{"formula": "elementary step AlH3* → AlH2* + H* at the Al/Ru-terminated (110) surface of RuAl", "xc": "rev-vdW-DF2", "remark": "this method puts whole depositions too far uphill", "energy of reaction with all species adsorbed separately [eV]": 0.04}